We ran hybrid DFT (HSE06) on monoclinic intermetallic Zr3Sc5Pb8 [Cm] (remark: doubtful: it includes the strain energy of another functional's geometry) and found that its enthalpy of mixing ΔH_mix from the Pnma end members ScPb and ZrPb is -2.934 meV per atom.